Formula, Symmetry, Case, Theory, Remark, Result
ScGa2AlN4, "P3m1, trigonal", -, OFR2, -, volume 11.9 Å³ per atom
InAl3N4, "R3m, rhombohedral", -, r²SCAN, doubtful, lattice thermal conductivity along the c axis at 300 K 28.37 W/(m K)
MnP-type iridium monosilicide, -, -, PET-OMAD-S (machine-learned potential), -, lowest optical phonon at the zone centre (negative if imaginary) 85.07 cm⁻¹
ZnC4H4Se4, "C2, monoclinic", -, r2SCAN+D3(BJ), -, mean electronic relative permittivity 4.022; long-wavelength refractive index (mean over directions) 2.006
Nb2Ta3, "C2/m, monoclinic", -, mBEEF, -, density of states within about 0.2 eV of the Fermi level 1.367 states/eV per atom
TiTaGe2, "Pmmm, orthorhombic", -, AM05, -, density of states within about 0.2 eV of the Fermi level 0.557 states/eV per atom; mean Fermi velocity 5.033 10⁵ m/s
Mn2Fe4AlIn5, "I4/mmm, tetragonal", -, MACE-MPA-0 (machine-learned potential), doubtful: the cell and its end members may not have kept one structure, energy of mixing from MnFe2Al3 and MnFe2In3 in the P4/mmm structure 14.44 meV/atom
Mg6S2Te3Se, P1, -, r²SCAN, -, formation energy -1.30 eV per atom
W3Ta8Mo, "Immm, orthorhombic", at 16 GPa, EAM (force field), without LO-TO splitting, highest zone-center phonon frequency 231 cm⁻¹
CsKScBiTe4, "P2/m, monoclinic", -, AM05, -, formation energy -0.91 eV per atom
W2Zr2S7Se, P3m1, -, GFN1-xTB (tight binding), doubtful: it relaxed to a cell whose proportions differ from the given one's by over 8%; without LO-TO splitting, highest zone-center phonon frequency 390 cm⁻¹
Cu2CdSnSeTe3, "Cm, monoclinic", +1.5% uniaxial strain along [010], MACE-MPA-0 (machine-learned potential), -, volume 29.9 Å³ per atom
Al2PSb, "P3m1, trigonal", +1.5% uniaxial strain along [11-20], PBEsol, -, "energy relative to the unstrained cell 1.555 meV/atom; uniaxial stress, positive in tension 1.362 GPa"
MgHgSe2, "P3m1, trigonal", on the lattice of MgHgS2, r²SCAN, -, calculated smallest direct gap 0.752 eV
Hf2GeSiO8, "Cmm2, orthorhombic", -, PBEsol, -, calculated smallest direct gap 2.738 eV
Ag4SiGeO6, Cm, -, PBEsol, -, volume 13.5 Å³ per atom
Cs3PS3, "R3m, rhombohedral", +0.75% uniaxial strain along [1-100], DD-RSH-CAM, -, calculated band gap 4.30 eV
Ta4C3Si, "Pmm2, orthorhombic", -, HSE06, -, calculated band gap 0.00 eV
HfSHBr, "R3m, rhombohedral", -, r2SCAN+rVV10, -, volume 17.7 Å³ per atom
Sc4ZrO4, "I4/m, tetragonal", on the lattice of Sc4ZrN4, r²SCAN, -, mean distance to the nearest neighbour 2.240 Å; mean distance from the O site to its 6 nearest neighbours 2.264 Å
Zr6Ag3AlIn2, "Cmmm, orthorhombic", -, PET-MAD-S 1.6 (machine-learned potential), -, bulk modulus 99 GPa
Rb2AcYTe4, "P2/m, monoclinic", -, r2SCAN+SOC, -, calculated band gap 1.66 eV
MgHgO2, "R-3m, rhombohedral", -1.2% uniaxial strain along [0001], HSE06, -, calculated band gap 3.21 eV
Mn2YBiO6, R3, -, PBEsol+SOC, -, net magnetic moment 0.80 μB per atom